First-principles data

Within PET-OMat-S (machine-learned potential), TaTi5Sb2 in No. 115 is found to have an elastic stiffness c44 of 18.46 GPa, an isotropic Poisson ratio (VRH) of 0.369, a vL (polycrystal) of 4.557 km s⁻¹, a speed of sound (shear waves, polycrystal) of 2.075 km s⁻¹ and a Debye temperature from elastic constants of 266.1 K. Cd4CsP3 in No. 123 was studied in PET-OMat-S (machine-learned potential), where its elastic stiffness c44 equals 7.12 GPa, its isotropic Poisson ratio (VRH) equals 0.272, its vL (polycrystal) equals 2.985 km s⁻¹, its speed of sound (shear waves, polycrystal) equals 1.671 km s⁻¹ and its Debye temperature from elastic constants equals 184.5 K.